PET-OMAD-S (machine-learned potential) predicts that CaIrZn (Imma) has a heat of formation of -0.44 eV/atom.
PET-MAD-S 1.6 (machine-learned potential) gives SiC2As4 (Pn-3m) a cell volume per atom of 58.0 Å³ per atom.
HSE06 hybrid DFT predicts that Ag2HgSiSe3Te (Cm) (+1.5% biaxial strain in the (001) plane, other dimensions held) has a theoretical minimum direct band gap of 0.804 eV, a strain energy per atom of 3.662 meV atom⁻¹ and an average in-plane normal stress (+ tensile, − compressive) of 1.395 GPa.
PBEsol0 gives CrSbF6 (R-3) (in the MoSbF6 lattice) (remark: doubtful: it relaxed to a cell whose proportions differ from the given one's by over 8%) a maximum spin magnetic moment on a single atom of 2.595 Bohr magnetons.
vdW-DF-C09 predicts that SrMg2H6 (P4/mmm) has a theoretical band gap of 2.66 eV.
r²SCAN+D3(BJ) predicts that Ba2GeSiN4 (I-4) has a low-frequency dielectric constant of 18.6.
HSE06 hybrid DFT gives magnesium boron nitride (P4/mmm) a theoretical minimum direct band gap of 1.583 eV.
DFT (PBEsol) predicts that Zn4HgS5 (R3m) (remark: doubtful) has a mean electronic dielectric constant ε_∞ of 6.912, a Tr(κ_L)/3 at room temperature of 3.527 W m⁻¹ K⁻¹, a κ_L (⊥ c, 300 K) of 4.753 W m⁻¹ K⁻¹, a c-axis phonon thermal conductivity κ_ph at room temperature of 1.076 W m⁻¹ K⁻¹, a directionally averaged lattice thermal conductivity at room temperature without isotope scattering of 3.717 W m⁻¹ K⁻¹ and a directionally averaged long-wavelength refractive index of 2.629.
HSE06+D3(BJ) gives tin disulfide (R-3m) (+1.5% uniaxial deformation along [1-100]) a cell volume per atom of 21.9 Å³ per atom.
EAM (force field) gives Ni2CuAl3 (Cmmm) (pressure: 20 GPa) a cell volume per atom of 11.8 Å³ per atom.
DFT (PBEsol) gives V2Sn (I4/mmm) ((100) biaxial strain, ε = +2%) a frequency of the lowest Γ-point optical mode (negative values denote imaginary frequencies) of 165.2 cm⁻¹.
SCAN gives ZrNi2Si2 (Fmmm) an average DOS within approximately ±0.4 eV of the Fermi level of 0.553 states/eV per atom.
r²SCAN+D4 predicts that Cd3Zn4Se7 (R3m) ((0001) biaxial strain, ε = -2%) has a cell volume per atom of 24.3 Å³ per atom.
r2SCAN meta-GGA predicts that La2C (P-3m1) (in the Y2C lattice) has an average nearest-neighbour interatomic distance of 2.534 Å and a mean distance d_avg of the 3 nearest atoms from the La site of 2.534 Å.
HSE06 hybrid DFT predicts that Sr2ScTaO6 (P4/mmm) (in the Ba2ScTaO6 lattice) has a theoretical band gap of 4.57 eV.
HSE06 hybrid DFT predicts that Nb3Ag2 (Fmmm) has an average DOS within approximately ±0.4 eV of the Fermi level of 0.506 states/eV per atom.